C18H15CrNO3 (space group P-1, No. 2), substitutional Cl on the O site, on the 2i (0.41, 0.1, 0.03) site by HSE06 -> transition level ε(+/0) measured from the VBM 1.63 eV, transition level ε(+/0) measured down from the CBM 2.35 eV, transition level ε(0/-) measured from the VBM 3.63 eV, transition level ε(0/-) measured down from the CBM 0.35 eV
monoclinic HfO2 (space group P21/c), Ca on Hf's site next to N on O's site by HSE06 -> transition level ε(0/2-) measured from the VBM 2.44 eV, transition level ε(0/2-) measured down from the CBM 3.25 eV, transition level ε(2-/3-) measured from the VBM 2.50 eV, transition level ε(2-/3-) measured down from the CBM 3.19 eV
(112) PbZr3O8 surface (space group I-42m, No. 121), 2 O termination above O, from the bulk band edges by HSE06 -> ionisation energy 7.82 eV
BaCa2Si3O9 (space group P-1), (001) surface, ending in O over 2 O by r2SCAN -> surface relaxation Δz of the outer O atoms (relative to the slab center, outward positive) -0.17 Å